- tetragonal K2Na4MnCl8 (I4/mmm): DFT-PBEsol density 2.143 g/cm³, mean distance to the nearest neighbour 2.733 Å, lattice constant a 8.220 Å, lattice constant c 11.66 Å, mean distance from Na to its 6 nearest neighbours 2.925 Å, mean distance from K to its 6 nearest neighbours 2.927 Å
- AgAlSb4O12 (P2/m), neutral F interstitial, 36-atom cell: DFT-PBE largest shift of a host atom 0.779 Å
- rhombohedral SnSiGe2 (R3m), Bi substituting for Sn, under +3% of biaxial strain in the (0001) plane ({111} on the underlying cubic axes), 1 in 7: DFT-PBEsol (remark: doubtful: it includes the strain energy of another functional's geometry) substitution energy 0.7 eV
- hexagonal Ti3Co3GeSi2 (P-6): DFT-PBE volume 13 Å³ per atom